Simulation summary

We ran RPBE on r2SCAN geometries on W impurity in AlRh in Pm3̄m, no. 221 (Δμi ≤ 0 and vacancy E_f ≥ 0 as the only bounds on the rich limits, no limits from other compounds) (remark: the same calculation in r2SCAN missed its lab check) and found that its equilibrium Ea for Rh-vacancy-assisted diffusion from the ground-state site, Rh-rich is 6.09 eV, its activation energy for Al-vacancy-mediated diffusion at equilibrium under Rh-rich conditions, referenced to the most stable site is 3.00 eV, its activation energy for Rh-vacancy-mediated diffusion at equilibrium under Al-rich conditions, referenced to the most stable site is 3.49 eV and its equilibrium Ea for Al-vacancy-assisted diffusion from the ground-state site, Al-rich is 6.74 eV.